DFT results

## substitutional Ru on the Ti site 1.3 Å below the Si-terminated C49-TiSi2(021) surface, axes a < c < b
rev-vdW-DF2 results
remark: the real surface would probably be partly covered by its own adatoms
h_Ru above the clean-surface top atomic plane: -1.57 Å
displacement Δr of Ru from its nominal lattice site: 0.33 Å
nearest-neighbor Ru–Si distance: 2.39 Å
Bader effective charge of Ru: -0.74 e
largest atomic displacement in the host lattice: 0.32 Å

## bromellite (BeO), B substituting for Be (B_Be), charge +1, C3v symmetry
RPBE at r2SCAN's lattice results
average distance between the defect B atom and 4 neighboring O atoms: 1.513 Å

## SrTiO3 in the amorphous state, reaction Ti-O + H2 → Ti-H + H-O of one molecule with one Ti-O bond, at one 1.79 Å bond picked for a low transition state, with the attacked Ti bonded to 5 O, and the leaving O to 1 Ti and 3 Sr at angles of 108°, 119° and 131° to the bond
PBE0-D3(BJ) on r2SCAN+rVV10 geometries results
remark: a learned potential made the glass
calculated Eg (Γ point, unreacted cell without the molecule): 5.50 eV
calculated Eg(Γ) of the cell in the reactant complex: 5.36 eV

## [Co(C2O4)2(H2O)2]⁻(aq), octahedral, singlet, ligand bound by 4 carboxyl O; ligand, in any protonation state: oxalate
B3LYP-D4/C-PCM with no outer waters results
shortest Co–O bond distance to the ligand's carboxyl O: 1.880 Å
longest bond distance between Co and a carboxyl O of the ligand: 1.896 Å
shortest Co–O(water) distance: 1.958 Å
length of the longest cobalt–water bond: 1.963 Å